According to DFT (PBEsol), B2AsP (P-4m2) has a maximum zone-centre phonon frequency ω_max of the modelled cell of 767.4 1/cm and a ΔH_mix relative to BP (F-43m) and BAs (F-43m) of 15.56 meV per atom.

At the DFT (r2SCAN) level, Hf3ZrAl2 (P-3m1) shows a density of states within about 0.2 eV of the Fermi energy of 0.826 states/eV per atom, a free-carrier plasma energy averaged over all directions of 3.892 eV, a free-carrier plasma energy in the ab plane of 3.561 eV, a c-axis Drude plasma frequency of 4.482 eV, a mean ρ_0 × λ over crystal directions of 12.82 10⁻¹⁶ Ω m² and a ρλ perpendicular to the c-axis of 14.66 10⁻¹⁶ Ω m².

At the DFT (r2SCAN) level, cubic MgZrIrIn (F-43m, #216) (uniaxial strain ∥ [110]: -1.5%) shows a theoretical density of 9.822 g cm⁻³, a mean nearest-neighbour distance of 2.840 Å, a minimum first-shell distance around Ir of 2.837 Å, a d_max from Ir to its first coordination shell of 2.868 Å and an average strain perpendicular to the loading direction of 0.531 %.

At the HSE12 level, monoclinic ZnAu2Sn (Pm, #6) shows a theoretical band gap E_g of 0.00 eV.

According to DFT (r2SCAN), Cd2Ge2BiAs3 (C2) has a volume per atom of 27.4 Å3/atom.

According to DFT-LDA, Be4CdS5 (I-4m2) has a hole conductivity effective mass (directional harmonic mean) of 0.591 m0.

At the SG4 level, Cs3RbNa2As2 (P3m1) (remark: doubtful: the gap is so narrow that the bands may be inverted) shows a hole conductivity effective mass (directional harmonic mean) of 2.318 m0.

According to DFT (PBEsol), cubic Au3TaSe4 (P-43m, #215) (remark: doubtful: two programs disagree under PBEsol) has a ΔE_f of -0.29 eV per atom.

At the DFT (r2SCAN) level, SrNiMn2 (R3m) (remark: not the ground state) shows a theoretical density of 4.689 g cm⁻³, a mean nearest-neighbour distance of 2.668 Å, a cell parameter a of 4.300 Å, a lattice constant c of 17.00 Å and a mean Mn-site bond distance (CN = 6) of 2.586 Å.

At the DFT (r2SCAN) level, rhombohedral elemental antimony (R-3m, #166) (ε_biax = +3% in the (10-10) plane) shows a frequency of the lowest Γ-point optical mode (negative values denote imaginary frequencies) of 106.4 1/cm.

At the DFT (PBEsol) level, orthorhombic Au3Ag (Pmm2, #25) (P = 4.5 GPa) shows a density of states within about 0.2 eV of the Fermi energy of 0.329 states/eV per atom and an avg. Fermi velocity v_F of 10.01 10⁵ m/s.

At the DFT (r2SCAN) level, MgNbCu4 (F-43m) shows a ΔE_f of 0.08 eV per atom.